- bare Cu(111) versus hydroxylated wurtzite ZnO(0001), with 5.6 bridging OH per nm², initial uptake of tetrakis(ethylmethylamido)hafnium with no inhibitor, precursor at 10 Pa: transition-state theory on optB88-vdW//r2SCAN+rVV10 (no better than guessing on published processes) (remark: r2SCAN+rVV10 missed its lab check on sticking probabilities; first steps on ideal surfaces, not a film's selectivity; this approach missed its lab check on selectivity; uptake on Cu(111) may be too high; uptake on ZnO may be too high) log10 uptake rate on Cu(111) minus log10 uptake rate on ZnO at 150 °C 0.0, log10 uptake rate on Cu(111) minus log10 uptake rate on ZnO at 250 °C 0.0, log10 uptake rate on Cu(111) minus log10 uptake rate on ZnO at 350 °C -0.3